DFT results

[r2SCAN, averaged at 300 K, over all directions] Ge2SeS in R3m: average hole effective mass = 0.16 mₑ
[r2SCAN, averaged at 300 K, over all directions] Ca2OCl2 in Ibam: average hole effective mass = 3.84 mₑ
[r2SCAN+U+rVV10, without spin-orbit coupling, averaged at 300 K, over all directions] O1-nickel(IV) oxide in P-3m1: average hole effective mass = 2.68 mₑ
[r2SCAN+rVV10, without spin-orbit coupling, averaged at 300 K] alpha-germanium(II) telluride in R3m: average hole effective mass = 0.17 mₑ [expt.: hole mass 0.3 m_e (2e+20 carriers per cm³, density-of-states)]
[r2SCAN, averaged at 300 K, over all directions] Zn2CdHgS4 in I-42m: average hole effective mass = 0.69 mₑ
[r2SCAN, averaged at 300 K, over all directions] LiSb3O8 in P21/c: average hole effective mass = 8.93 mₑ